Computed values

In replacing Si (In_Si) in wurtzite-derived ZnSiN₂ (substitution level 1/8) was studied in r2SCAN+rVV10, where its total spin moment per cell equals 1 μ_B and its highest spin moment of any atom equals 0.148 μ_B.

Within DFT-PBEsol, the (101̄1) face of Ta₅Ni₈ intermetallic (R3̄m, No. 166) (thickness t = 12.2 Å) is found to have a calculated band-gap energy of 0.00 eV.

A neutral I-site vacancy (V_I) (site 3 of 4) in MoI₃ (molybdenum iodide) (Pmmn, No. 59) (32-atom supercell, Mo-rich conditions) was studied in DFT-HSE06 (remark: doubtful: it includes the strain energy of another functional's geometry), where its formation energy E_f equals 1.65 eV.

Within HSE06+D3(BJ), a nanosheet of Hf₂Zr₃Se₇Te₃ (Cm, No. 8) (layer number N = 1) is found to have a calculated band-gap energy of 0.44 eV.

A neutral Hf-site vacancy (V_Hf) (site 2 of 2) in Hf₃Ti₂N₅ (hafnium titanium nitride) (I4/mmm, No. 139) (pure-element reservoirs, 50-atom supercell) was studied in PET-OMat-S (machine-learned potential), where its formation energy E_f equals 2.36 eV.

Within DFT-PBEsol, Se substituting for Te (site 1 of 2) in mitrofanovite Pt3Te4 (R-3m) (1 in 16) is found to have a density of electronic states g(E) within roughly 0.4 eV on either side of the Fermi level of 0.333 states/eV per atom.

Within DFT (LDA), Ti₂WGe₂ (titanium tungsten germanide) (P4/mbm, No. 127) is found to have a density of electronic states g(E) within roughly 0.4 eV on either side of the Fermi level of 0.464 states/eV per atom.

Within HSE06+D3(BJ), a neutral I-site vacancy (V_I) (next to 1 Cl and 1 I) in ICl (Cm, No. 8) (32-atom supercell, I-rich conditions) (remark: doubtful: it includes the strain energy of another functional's geometry) is found to have a formation energy E_f of 1.58 eV.

Within rev-vdW-DF2, BaSeS (Cmcm, No. 63) is found to have an average volume per atom of 30.9 Å3/atom.

Within DFT-HSE06, a neutral Hf-site vacancy (V_Hf) in MgSc₂Hf intermetallic (R3̄m, No. 166) (36-atom simulation cell) is found to have a density of electronic states g(E) within roughly 0.4 eV on either side of the Fermi level of 0.825 states/eV per atom.

The (001) surface of Pd2Ge3 (Pnma) (9.5 Å film) was studied in r2SCAN+SOC, where its density of electronic states g(E) within roughly 0.2 eV on either side of the Fermi level equals 0.304 states/eV per atom.

Within DFT (LDA), Ba replacing K (Ba_K) in K₂SrCd₂O₄ (potassium strontium cadmium oxide) (C2/m, No. 12) (substitution level 1/6) (remark: doubtful: it includes the strain energy of another functional's geometry) is found to have a substitution energy of -1.76 eV.

A neutral native Cl interstitial (Clᵢ) in KCdBiCl₆ (potassium cadmium bismuth chloride) (P312, No. 149) (pure-element reservoirs, 27-atom supercell) was studied in r2SCAN+D3(BJ), where its formation energy E_f equals 0.68 eV.

Within vdW-DF3-opt2, the (0001) face of IrRh₃Cu₃ intermetallic (P6₃/m, No. 176) (thickness t = 8.6 Å) is found to have a work function φ of 5.40 eV.

A neutral Pd-site vacancy (V_Pd) in PdSn₂ intermetallic (Fm3̄m, No. 225) (24-atom simulation cell) was studied in DFT-HSE06 (remark: doubtful), where its density of electronic states g(E) within roughly 0.4 eV on either side of the Fermi level equals 0.315 states/eV per atom.

Within rev-vdW-DF2, Sb substituting for Si (next to 1 Mo, 5 Si and 4 W) in TaW2Mo2Si10 (I4/mmm) (10% Sb) is found to have a density of electronic states g(E) within roughly 0.4 eV on either side of the Fermi level of 0.270 states/eV per atom.

Within DFT-r2SCAN, a (100) slab of RuCoNiAl intermetallic (~7 Å thick, outermost Al replaced by Ir) (remark: doubtful) is found to have a work function φ of 4.91 eV.

Within MN12-SX, neutral S on the Se site (S_Se) (next to 4 Cd) in Cd₂Zn₆S₅Se₃ (P3m1, No. 156) (48-atom simulation cell) is found to have a calculated maximum bandgap in the neighbourhood of the Fermi energy of 2.007 eV and a calculated highest occupied to lowest unoccupied eigenvalue gap of 2.007 eV.

Within DFT-r2SCAN, a neutral Ba-site vacancy (V_Ba) (site 1 of 2) in Ba₃TaSn₂O₉ (barium tantalum tin oxide) (P4/mmm, No. 123) (30-atom simulation cell) is found to have a mean outward displacement of first-shell atoms from the defect site of 0.064 Å and a displacement d_max of the most displaced host atom of 0.149 Å.

Within DFT-r2SCAN, the (110) face of ZrAu₂Al intermetallic (Fm3̄m, No. 225) (thickness t = 7.0 Å) is found to have a density of electronic states g(E) within roughly 0.2 eV on either side of the Fermi level of 0.709 states/eV per atom.

PtSTe (C2/m, No. 12) was studied in r2SCAN+D3(BJ)-ATM, where its density of electronic states g(E) within roughly 0.4 eV on either side of the Fermi level equals 0.260 states/eV per atom.

In3Ga3N5As (Cm) was studied in DFT-r2SCAN, where its density of electronic states g(E) within roughly 0.4 eV on either side of the Fermi level equals 0.069 states/eV per atom.

SrAgTeF (P4/nmm, No. 129) was studied in RS-DDH, where its calculated maximum bandgap in the neighbourhood of the Fermi energy equals 2.469 eV and its calculated highest occupied to lowest unoccupied eigenvalue gap equals 2.469 eV.

As substituting for P (site 3 of 4) in InGa7P8 (Amm2) (1 in 16) was studied in PET-OMat-S (machine-learned potential), where its substitution energy equals 0.20 eV.

Si replacing Ge (Si_Ge) in Fe₃Ge (iron germanide) (Pm3̄m, No. 221) (12.5% Si doping) was studied in DFT-PBEsol, where its density of electronic states g(E) within roughly 0.4 eV on either side of the Fermi level equals 0.937 states/eV per atom, its spin polarization near EF equals -51.51 %, its total spin moment per cell equals 49.89 μ_B and its highest spin moment of any atom equals 2.096 μ_B.

Within LAK, N substituting for O in CrGaB2O6 (R-3) (1 in 24) (remark: doubtful) is found to have a calculated maximum bandgap in the neighbourhood of the Fermi energy of 1.729 eV and a calculated highest occupied to lowest unoccupied eigenvalue gap of 1.729 eV.

Within DFT-r2SCAN, Ga substituting for Fe (next to 9 Ni and 3 Pd) in Fe3CoPd2Ni6 (Pm) (1 in 6) is found to have a unit-cell parameter a of 5.124 Å, a unit-cell parameter b of 3.576 Å, a length of lattice vector c of 8.064 Å, a mean dopant-site bond length (CN = 12) of 2.572 Å and a ΔV/V (per-atom volumes) of 0.403 %.

Within DFT-r2SCAN, the (010) face of MgCd₄Se₅ (magnesium cadmium selenide) (Cm, No. 8) (thickness t = 8.6 Å) is found to have a calculated lowest direct bandgap of 2.063 eV.

Within DFT-r2SCAN, neutral Sc on the Ba site (Sc_Ba) (site 2 of 2) in Ba₃ScBi₂O₉ (barium scandium bismuth oxide) (P3̄m1, No. 164) (pure-element reservoirs, 30-atom supercell) is found to have a formation energy E_f of 0.80 eV.

Within DFT-r2SCAN, Ga replacing Cu (Ga_Cu) in ilmenite-type CuVO₃ (R3̄, No. 148) (substitution level 1/8) is found to have a total spin moment per cell of 2.001 μ_B and a highest spin moment of any atom of 0.703 μ_B.

Within HSE06+D3, a sheet of In4S2Se3Te (Pm) (1 layer) (remark: doubtful) is found to have an ionization potential (IP) of 6.21 eV.

Within DFT-r2SCAN, the (110) surface of ZrRhZnIn (F-43m) (9.1 Å film) is found to have a density of electronic states g(E) within roughly 0.2 eV on either side of the Fermi level of 0.668 states/eV per atom.